- Fe5Zn3 (Cmmm): DFT-r2SCAN width of hyperbolic range 0.00 eV, mean interband ε2 from 800 to 2500 nm 36
- RuY<sub>2</sub> (I4/mmm, tetragonal): r²SCAN+rVV10 width of hyperbolic range 0.00 eV, mean interband ε2 from 800 to 2500 nm 27
- Ni<sub>4</sub>Pr<sub>3</sub>Ge<sub>4</sub> (Immm, orthorhombic): DFT-r2SCAN width of hyperbolic range 0.00 eV, mean interband ε2 from 800 to 2500 nm 32
- Au<sub>2</sub>Pd<sub>2</sub>Sr<sub>3</sub>Ge<sub>4</sub> (Immm, orthorhombic): DFT-r2SCAN width of hyperbolic range 0.43 eV, mean interband ε2 from 800 to 2500 nm 25
- Al<sub>3</sub>Sc<sub>4</sub> (P6/mmm, hexagonal): DFT-r2SCAN width of hyperbolic range 0.00 eV, mean interband ε2 from 800 to 2500 nm 29
- InPt<sub>2</sub>CaGe (P4/nmm, tetragonal): DFT-r2SCAN width of hyperbolic range 0.00 eV, mean interband ε2 from 800 to 2500 nm 34
- IrZn3 (I4/mmm): DFT-r2SCAN width of hyperbolic range 0.00 eV, mean interband ε2 from 800 to 2500 nm 31
- CaTiPt (P4/nmm): DFT-r2SCAN width of hyperbolic range 0.00 eV, mean interband ε2 from 800 to 2500 nm 16
- AlLaGe (P6<sub>3</sub>/mmc, hexagonal): DFT-r2SCAN width of hyperbolic range 0.00 eV, mean interband ε2 from 800 to 2500 nm 36
- Al<sub>2</sub>Ag<sub>5</sub>Ba (Immm, orthorhombic): DFT-r2SCAN width of hyperbolic range 0.00 eV, mean interband ε2 from 800 to 2500 nm 41
- GaPt<sub>5</sub>Mn (P4/mmm, tetragonal): DFT-r2SCAN width of hyperbolic range 0.00 eV, mean interband ε2 from 800 to 2500 nm 37
- AlZn<sub>2</sub>La (Cmcm, orthorhombic): DFT-r2SCAN width of hyperbolic range 0.00 eV, mean interband ε2 from 800 to 2500 nm 40
- La2Pt6P (C2/m): DFT-r2SCAN width of hyperbolic range 0.00 eV, mean interband ε2 from 800 to 2500 nm 39
- AlLa<sub>2</sub>Ca (P4/mmm, tetragonal): DFT-r2SCAN width of hyperbolic range 0.00 eV, mean interband ε2 from 800 to 2500 nm 38
- Al<sub>2</sub>CoSc<sub>6</sub> (P-62m, hexagonal): DFT-r2SCAN width of hyperbolic range 0.00 eV, mean interband ε2 from 800 to 2500 nm 30
- TlTh<sub>2</sub> (I4/mcm, tetragonal): DFT-r2SCAN width of hyperbolic range 0.00 eV, mean interband ε2 from 800 to 2500 nm 55
- Ga<sub>3</sub>Co<sub>2</sub>La<sub>3</sub> (C2/m, monoclinic): DFT-r2SCAN width of hyperbolic range 0.00 eV, mean interband ε2 from 800 to 2500 nm 39
- SrAgGa (P-6m2): DFT-r2SCAN width of hyperbolic range 0.00 eV, mean interband ε2 from 800 to 2500 nm 20
- Ca3AgSn3Bi2 (P-62m): r²SCAN+rVV10 width of hyperbolic range 0.00 eV, mean interband ε2 from 800 to 2500 nm 26
- GaZn<sub>6</sub>Ag<sub>6</sub> (P6/mmm, hexagonal): DFT-r2SCAN width of hyperbolic range 0.00 eV, mean interband ε2 from 800 to 2500 nm 64
- InPt<sub>3</sub>Sb<sub>2</sub> (Cmcm, orthorhombic): DFT-r2SCAN width of hyperbolic range 0.00 eV, mean interband ε2 from 800 to 2500 nm 40
- GdPa2O6 (Immm): DFT-r2SCAN width of hyperbolic range 0.37 eV, mean interband ε2 from 800 to 2500 nm 2.8
- Pd<sub>3</sub>SrSi (P4/nmm, tetragonal): DFT-r2SCAN width of hyperbolic range 0.00 eV, mean interband ε2 from 800 to 2500 nm 31
- SrBaSb<sub>2</sub>As<sub>2</sub> (Pm, monoclinic): r²SCAN+rVV10 width of hyperbolic range 0.00 eV, mean interband ε2 from 800 to 2500 nm 18